First-principles data

With DFT (LDA), we obtain for a neutral vanadium vacancy (Vac_V) (site 1 of 5) in orthorhombic V11Mo (Immm, no. 71) (simulation box of 24 atoms) a density of states within about 0.4 eV of the Fermi energy of 1.485 states/eV per atom.
With DFT (PBEsol), we obtain for triclinic Hf2Ti2N3 (P-1, no. 2) a density of states within about 0.4 eV of the Fermi energy of 0.430 states/eV per atom.
Calculations on the (11-20) surface of Ta3VN4 (P-6m2) (5.8 Å film) with hybrid DFT (HSE06) yield a net magnetization of 0.12 Bohr magnetons per atom.
With r2SCAN+rVV10, we obtain for a two-dimensional crystal of monoclinic MnIrCl6 (C2, no. 5) (2 monolayers) an ionisation energy of 6.62 eV.
Calculations on orthorhombic NbPdSi (Pnma, no. 62) with r2SCAN+rVV10 yield a calculated energy gap of 0.00 eV.
With DFT (PBEsol), we obtain for a C dopant on a N site (C_N) (next to 4 Cr, 1 Mo and 1 Ta) in tetragonal TaMo2CrN2 (P4mm, no. 99) (sublattice concentration 1/8) a substitution energy of 1.49 eV.
With rVV10, we obtain for a neutral Se vacancy (V_Se) (next to 3 Cu and 1 Hf) in monoclinic Cu2HfSe3 (P21/m, no. 11) (supercell size: 24 atoms, reference: pure elements) a ΔE_f of 2.74 eV.
Calculations on a (100)-oriented tetragonal TaNb2C3 surface (P4/nmm, no. 129) (thickness t = 4.7 Å) with HISS+SOC yield a calculated energy gap of 0.00 eV.